{"compound": "GaAlTiO5", "space_group": "Amm2", "method": "HSE06", "calculated least direct gap [eV]": 4.84, "calculated band gap with spin-orbit coupling [eV]": 4.79}
{"compound": "hexagonal Nd(OH)3", "method": "HSE06", "remark": "4f levels left out", "calculated least direct gap [eV]": 5.46}